Compound  Symmetry  System  Theory  Relaxation volume difference ΔΩ_rel (pair minus sum of isolated defects) [Å3]  max. displacement of a matrix atom [Å]  q_Bader(Si) [e]  Shortest Si-Cu interatomic distance [Å]  Displacement of Si from the ideal lattice site [Å]  q_Bader(P) [e]
Cu (copper)  Fm-3m  Si-P pair (Si on Cu's site and P on Cu's site), 2.89 Å pair in a 108-site cell, parent sites 2.53 Å apart, 4 host atoms common to both first shells  r2SCAN  0.9  0.06  0.14  2.42  0.16  -0.56